{"formula": "Ni3Te4", "sg": "C2/m, No. 12", "case": "external pressure of 4.5 GPa", "xc": "PBEsol", "volume [A^3/atom]": 19}
{"formula": "MnFe2Pt2Pd5", "sg": "P4mm, No. 99", "case": "under biaxial strain of -1.6% in the (001) plane", "xc": "SevenNet-0 (machine-learned potential)", "volume [A^3/atom]": 14}
{"formula": "ScCdGa", "sg": "P-6m2, No. 187", "xc": "PBEsol", "volume [A^3/atom]": 19}
{"formula": "Au2In3Sb2", "sg": "Fmm2, No. 42", "case": "external pressure of 6 GPa", "xc": "PET-OMat-S (machine-learned potential)", "volume [A^3/atom]": 22}
{"formula": "TiRh4Al5", "sg": "P4/mmm, No. 123", "case": "under biaxial strain of -2.25% in the (001) plane", "xc": "PET-OMat-S (machine-learned potential)", "volume [A^3/atom]": 14}
{"formula": "ordered Ga0.4Al0.6P", "sg": "Cm, No. 8", "case": "uniaxial [100] strain of -1.5%", "xc": "r2SCAN", "volume [A^3/atom]": 20}
{"formula": "HfAg", "sg": "P4/nmm, No. 129", "xc": "r2SCAN", "volume [A^3/atom]": 19}
{"formula": "Ga2B3N5", "sg": "Cm, No. 8", "xc": "r2SCAN", "volume [A^3/atom]": 8}